HSE06 ΔSCF run on SiO2 on 4H-SiC(11-20), Si atom (bonded to 3 O at 1.61 to 1.63 Å and 1 Si at 2.35 Å; 1.3 Å from the defect's centre; 4.8 Å into the amorphous SiO2 from the interface) at an O vacancy (charge 0; 4.4 Å into the amorphous SiO2 from the interface) in a stack (remark: atoms' shifts narrowly missed their lab check; one small model of the interface; the frozen core made Si's shifts 12% too large in test molecules; includes this model's interface dipole) finished: Si 2p CLS vs. the mean BE inside defect-free 4H-SiC = 1.91 eV